First-principles data

According to PBEsol, Ruddlesden–Popper Sr3V2O7 in #139 (+3.6% strain applied along the [100] axis) (remark: doubtful) has an E_strain of 10.82 meV per atom and a uniaxial stress (+ tensile, − compressive) of 7.540 GPa.
At the TPSS level, cubic antiperovskite Sr3SnO (biaxially strained by -3% in the (001) plane) shows an E_strain of 17.23 meV per atom and a mean in-plane stress σ∥ (positive = tensile) of -3.566 GPa.
At the LDA+U level, rock-salt ZnO in #225 (+1.5% strain applied along the [001] axis) shows an E_strain of 0.957 meV per atom and a uniaxial stress (+ tensile, − compressive) of 2.554 GPa.
According to r²SCAN, Li5HCl4 in I4/mmm (-1% uniaxial strain along [110]) has an E_strain of 0.381 meV per atom and a uniaxial stress (+ tensile, − compressive) of -0.590 GPa.
At the MACE-MPA-0 (machine-learned potential) level, Cu1 Hf1 Pb1 in #62 (biaxially strained by -2% in the (100) plane) (remark: doubtful: it relaxed to a cell whose proportions differ from the given one's by over 8%) shows an E_strain of 8.197 meV per atom and a mean in-plane stress σ∥ (positive = tensile) of -3.332 GPa.
According to r²SCAN, Ag3 B1 Ga2 O12 Zn6 in #23 (biaxially strained by +0.75% in the (010) plane) has an E_strain of 0.454 meV per atom and a mean in-plane stress σ∥ (positive = tensile) of 0.829 GPa.
According to PET-MAD-S 1.6 (machine-learned potential), OsGaO4 in P21/c (+1% biaxial strain in the (100) plane, other dimensions held) has an E_strain of 3.599 meV per atom and a mean in-plane stress σ∥ (positive = tensile) of 5.347 GPa.
According to LDA, KNbS3 in Amm2 (-3.6% uniaxial strain along [001]) has an E_strain of 4.803 meV per atom and a uniaxial stress (+ tensile, − compressive) of -1.775 GPa.
According to SevenNet-0 (machine-learned potential), Co1 Rh2 Se4 in #12 (under +3.6% shear between [001] and [010]) has an E_strain of 1.953 meV per atom and a shear stress τ of 0.969 GPa.
At the PET-OMAD-S (machine-learned potential) level, As6 Ga4 In3 Sb1 in #160 (biaxially strained by -2% in the (0001) plane) shows an E_strain of 8.170 meV per atom and a mean in-plane stress σ∥ (positive = tensile) of -2.548 GPa.
According to PBEsol, Fe4 Ir1 Ti1 in #216 (+1.2% strain applied along the [001] axis) has an E_strain of 1.118 meV per atom and a uniaxial stress (+ tensile, − compressive) of 2.656 GPa.
At the MACE-MPA-0+D3(BJ) (machine-learned potential) level, Ba2 O4 Si1 in #11 (biaxially strained by -3.6% in the (100) plane) shows an E_strain of 13.04 meV per atom and a mean in-plane stress σ∥ (positive = tensile) of -3.292 GPa.